* cobalt monosilicide (CoSi) (P2_13), V_Co–Cl complex: r2SCAN+rVV10 on rescaled r2SCAN geometries (remark: not checked against measurements; the small cell strains the interstitial, raising its energy) base-10 logarithm of the number of vacancies per host atom needed to bind half of the chlorine atoms at 100 °C -51.8, base-10 logarithm of the number of vacancies per host atom needed to bind half of the chlorine atoms at 400 °C -29.1, base-10 logarithm of the number of vacancies per host atom needed to bind half of the chlorine atoms at 800 °C -18.6